DFT results

| crystal | functional | remark | result |
|---|---|---|---|
| Ge24Sb41Te35 glass | r²SCAN with HSE06's shift | a learned potential made the glass | n (λ = 1550 nm) 5.450 |
| amorphous As27Ge18Se42.9Te12.1 | HSE | a learned potential made the glass | calculated Eg (without band tails) 1.89 eV |
| amorphous Sn77Ga13Si10 oxide | r²SCAN with HSE06's shift | a learned potential made the glass | calculated Eg (Tauc) 2.47 eV; n (λ = 633 nm) 2.021 |
| Si0.7Mg0.3OxNy glass (N/(N+O) = 0.19) | r²SCAN with HSE06's shift | a learned potential made the glass | calculated Eg (Tauc) 5.60 eV; n (λ = 633 nm) 1.641 |
| Ta0.85Ba0.08Hf0.07O2.345 glass | r²SCAN with HSE06's shift | a learned potential made the glass | calculated Eg (Tauc) 4.76 eV; n (λ = 633 nm) 2.057 |
| amorphous Al94Ti6 oxide | r²SCAN+rVV10 | a learned potential made the glass | mass density (ρ) 3.252 g/cm^3; Young's modulus 157 GPa; mean number of nearest neighbours around a cation 4.69; mean bond distance 1.820 Å; per-atom formation energy -3.23 eV per atom |
| In2O3-SnO2-WO3 glass (34.7 mol% SnO2 and 26.4 mol% WO3, balance In2O3) | r²SCAN with HSE06's shift | a learned potential made the glass | calculated Eg (Tauc) 3.21 eV; n (λ = 633 nm) 2.075 |
| Al0.76Zr0.19Ti0.05O1.62 glass | r²SCAN | a learned potential made the glass | ε(0) 12.3 |
| Sn0.4Zn0.36In0.24O1.52 glass | r²SCAN with HSE06's shift | a learned potential made the glass | calculated Eg (Tauc) 2.02 eV; n (λ = 633 nm) 2.110 |
| amorphous Si22Ge10Sb10Te58 | r²SCAN | a learned potential made the glass | ε(0) 18.3 |
| Al0.75Sc0.25OxNy glass (N/(N+O) = 0.08) | r²SCAN | a learned potential made the glass | ε(0) 11.0 |
| SiO2-Al2O3-MgO glass (14.9 mol% Al2O3 and 13.8 mol% MgO, balance SiO2) | r²SCAN | a learned potential made the glass | ε(0) 5.04 |
| amorphous Si67Li33 oxide | r²SCAN | a learned potential made the glass | ε(0) 5.30 |
| Sn0.58Zn0.3In0.12O1.64 glass | r²SCAN | a learned potential made the glass | ε(0) 15.7 |
| SnO2-ZnO-MgO-WO3 glass (25 mol% ZnO, 10 mol% MgO and 6 mol% WO3, balance SnO2) | r²SCAN with HSE06's shift | a learned potential made the glass | calculated Eg (Tauc) 2.75 eV; n (λ = 633 nm) 2.047 |
| Nb2O5-Ta2O5-TeO2 glass (22.2 mol% Nb2O5 and 4.4 mol% Ta2O5, balance TeO2) | r²SCAN with HSE06's shift | a learned potential made the glass | calculated Eg (Tauc) 3.67 eV; n (λ = 633 nm) 2.210 |
| Nb2O5-TiO2 glass (34.2 mol% Nb2O5, balance TiO2) | r²SCAN+rVV10 | a learned potential made the glass | mass density (ρ) 4.252 g/cm^3; Young's modulus 91.7 GPa; mean number of nearest neighbours around a cation 5.59; mean bond distance 1.945 Å; per-atom formation energy -3.04 eV per atom |
| amorphous Al53La19Y18Hf10 oxynitride with 21% N | r²SCAN with HSE06's shift | a learned potential made the glass | calculated Eg (Tauc) 4.31 eV; n (λ = 633 nm) 1.972 |
| Al2O3-TiO2-HfO2 glass (27.4 mol% Al2O3 and 26.8 mol% HfO2, balance TiO2) | r²SCAN | a learned potential made the glass | ε(0) 17.1 |
| amorphous W38Al29Ni21Mo12 | r²SCAN | a learned potential made the glass | mass density (ρ) 11.61 g/cm^3; CN_avg 12.5; mean bond distance 2.742 Å; per-atom formation energy 0.0482 eV per atom |
| As30Ge24Se20Te26 glass | r²SCAN+rVV10 | a learned potential made the glass | mass density (ρ) 4.919 g/cm^3; Young's modulus 22.6 GPa; CN_avg 2.80; mean bond distance 2.522 Å; per-atom formation energy 0.00369 eV per atom |
| Ga20Ge9Se40Te31 glass | r²SCAN | a learned potential made the glass | ε(0) 17.4 |
| HfO2-La2O3-TiO2 glass (17.6 mol% La2O3 and 9.4 mol% TiO2, balance HfO2) | r²SCAN+rVV10 | a learned potential made the glass | mass density (ρ) 7.952 g/cm^3; Young's modulus 118 GPa; mean number of nearest neighbours around a cation 6.45; mean bond distance 2.219 Å; per-atom formation energy -3.73 eV per atom |
| Si0.51Al0.38B0.11OxNy glass (N/(N+O) = 0.41) | r²SCAN with HSE06's shift | a learned potential made the glass | calculated Eg (Tauc) 5.13 eV; n (λ = 633 nm) 1.755 |